r2SCAN on HSE06 geometries run on wurtzite gallium nitride in No. 186, Zn–Mn complex (Zn_Ga–Mn_Ga), charge -1, spin 2, about Cs symmetry, nucleus: Mn with 4 N at 1.89 to 2.01 Å, part of the defect and with the most spin finished: net unpaired spin inside the atomic Voronoi polyhedron = 3.726 electrons
HISS run on substitutional Ga on the As site near the interface of HfO2 on GaAs(110), 5.2 Å into the GaAs from interface 1, the upper (110) face of GaAs against HfO2, at a site bonded to 4 Ga, Fermi level at the VBM of GaAs, against α-Ga and grey As (remark: one site in one model; a hybrid's energy for a metal is a doubtful reference; not checked against measurements) finished: E_f (q = +1) = 2.58 eV, E_f (q = 0) = 2.73 eV, E_f (q = -1) = 3.43 eV, E_f (q = -2) = 4.23 eV